First-principles data

KSH (space group P21/m) | r²SCANh | magnetization M: 0.00 μB per atom
uranium antimonide (space group R-3m, no. 166) | r²SCAN+rVV10 | energy released on reaction with ice: 3.05 eV per molecule